PBEsol run on SnTaTe4, ultrathin sheet finished: mean nearest-neighbour distance = 2.833 Å, vertical distance between the top and bottom atoms = 4.010 Å, unit cell dimension a = 3.723 Å, lattice constant b = 13.85 Å, average Te-site bond length (3 nearest neighbors) = 2.864 Å
PBEsol run on Ba3HfSn2O9 (P4/mmm), +1% uniaxial strain along [110], other dimensions held finished: mean nearest-neighbour distance = 2.238 Å, smallest first-neighbour distance of oxygen = 2.055 Å, distance from O to its farthest first-shell neighbor = 2.080 Å
PBE run on CdMg2S4Zn (Pm, no. 6), in the Mg2CdZnSe4 lattice finished: mean nearest-neighbour distance = 2.543 Å, average S-site bond length (4 nearest neighbors) = 2.591 Å
r2SCAN run on C15 MgZn2 (Fd-3m, no. 227), ε_biax = -3% in the (001) plane, all other strains zero finished: mean nearest-neighbour distance = 2.640 Å, smallest first-neighbour distance of zinc = 2.494 Å, distance from Zn to its farthest first-shell neighbor = 2.533 Å